1. RbI3 (Pnma), (001)-oriented surface, t_film = 14.7 Å: HSE ionization potential 6.72 eV
2. ordered Mg0.25Cd0.75S0.25Te0.75 (R3m), (11-20)-oriented surface, t_film = 4.5 Å: r²SCAN computed band gap 2.65 eV
3. Cs3InF4 (R3m): r²SCAN unit-cell edge length a 8.434 Å, unit-cell edge length c 10.33 Å, ρ 4.616 g/cc, mean nearest-neighbour distance 2.593 Å, mean bond length at the Cs site for 6-fold coordination 3.050 Å
4. La2Pd6In (P-3m1): PET-MAD-S 1.6 (machine-learned potential) formation enthalpy -0.78 eV/atom
5. Bi2PoSe2 (R3m), atomically thin sheet, 1L: r²SCAN+D3(BJ) CBM effective mass 0.09 m₀
6. Hf6Fe5Ni (Immm), neutral Hf-on-Fe antisite (site 2 of 3), 24-atom cell, from the pure elements: AM05 (remark: doubtful: it includes the strain energy of another functional's geometry) formation energy 2.41 eV
7. ordered Mg0.4Cd0.6Se0.4Te0.6 (Imm2), (100)-oriented surface, t_film = 4.5 Å: r²SCAN+rVV10 E_vac − E_CBM 3.51 eV
8. La2PdO2 (I4/mmm), (100)-oriented surface, t_film = 7.9 Å: r²SCAN mean nearest-neighbour distance 2.381 Å, film thickness (nucleus to nucleus) 6.338 Å, shortest nearest-neighbor distance 2.284 Å
9. Fe2HfSi2 (Pbcm), (010)-oriented surface, t_film = 13.9 Å: GGA-PBEsol (remark: doubtful) D(E) averaged from about 0.2 eV below to about 0.2 eV above E_F 0.605 states/eV per atom, spin polarization near the Fermi level -2.42 %, largest atomic spin magnetic moment 1.331 μB
10. V2PdAgS4 (P-3m1), (11-20)-oriented surface, t_film = 6.2 Å: r²SCAN+rVV10 D(E) averaged from about 0.2 eV below to about 0.2 eV above E_F 0.392 states/eV per atom
11. Cs2HfCl4Br2 (C2/m): PET-MAD-S 1.6 (machine-learned potential) lowest ω_opt(Γ) (< 0 if imaginary) 35.78 cm-1
12. CaY3Zr2N6 (C2/m), (100)-oriented surface, t_film = 21.3 Å: MS-PBEl WF 2.32 eV
13. beta-KP2SbSe6 (P21), Ba substituting for K, 1 in 4: r²SCAN total spin magnetic moment of the cell 1 μB, largest atomic spin magnetic moment 0.326 μB
14. VO2(R), sulfur-on-oxygen substitution, substituted fraction x = 1/16: GGA-PBEsol D(E) averaged from about 0.4 eV below to about 0.4 eV above E_F 0.539 states/eV per atom, spin polarization near the Fermi level 65.51 %, total spin magnetic moment of the cell 7.762 μB, largest atomic spin magnetic moment 0.931 μB
15. Pb3S2Se (P21/m), (100) surface, 14.6 Å film: HSE computed band gap 1.22 eV
16. K3In2Br5 (I4/mmm), (110)-oriented surface, t_film = 9.8 Å: HSEsol computed band gap 2.88 eV